Computed values

| Compound | Symmetry | System | Functional | Volume [Å³ per atom] |
|---|---|---|---|---|
| PbSi4C5 | R3m | +1% uniaxial strain along [0001] | PET-OMat-S (machine-learned potential) | 12 |